| Formula | Space group | System | Method | Result |
|---|---|---|---|---|
| Fe2Co3Ni2 | R3m | - | r2SCAN meta-GGA | volume 11 Å³ per atom |
| Mg2BeS2Te | Cmc2_1, No. 36 | - | HSE06 hybrid DFT | formation energy -1.2 eV per atom |
| Sc2Al | P6_3/mmc, No. 194 | -0.5% isotropic strain within the (10-10) plane | PET-OMAD-S (machine-learned potential) | volume 21 Å³ per atom |
| IrMn7 | Fm-3m, No. 225 | - | optB88-vdW | volume 11 Å³ per atom |
| CdHgSTe | P3m1 | +0.5% biaxial strain in the (11-20) plane | r2SCAN meta-GGA | lowest optical phonon at the zone centre (negative if imaginary) 25.18 cm⁻¹ |
| Pt2GeSi2 | P63/mmc | - | MACE-MPA-0 (machine-learned potential) | elastic constant C44 48.96 GPa; Poisson's ratio (Hill average) 0.379; longitudinal speed of sound in a polycrystal 4.523 km/s; transverse speed of sound in a polycrystal 1.995 km/s; elastic Debye temperature 262.2 K |
| ScNbO4 (scandium niobate) | Cmmm, No. 65 | uniaxially strained by +0.8% along [100] | GGA-PBEsol | mean electron effective mass 0.81 electron masses |
| Lu3PdNi2 | P4/mmm, No. 123 | (100)-plane biaxial strain: +2%, cell clamped out of plane | GGA-PBEsol | density of states within about 0.2 eV of the Fermi level 0.628 states/eV per atom; energy relative to the unstrained cell 10.61 meV/atom; mean in-plane stress, positive in tension 4.591 GPa |